With HSE06 with spin-orbit coupling where it matters, at 300 K, we obtain for AgCuMgSiTe4 [Pc] (carriers: holes) a density-of-states mass of the holes in HSE06 of 0.50 mₑ.
Calculations on Ag5Bi4Se4S5 [I4/mmm] with r2SCAN+rVV10 yield a volume of 22.7 Å³/atom.
Calculations on NdMo6Sb2Te6 [R-3] with r²SCAN yield a volume of 25.0 Å³/atom.
Calculations on Co2Fe2O3N [Cmm2] with r²SCAN yield a largest atomic moment of 3.29 μB, a magnetisation of 0.00 T and a lead of parallel spins over the best other order of -259 meV per magnetic atom.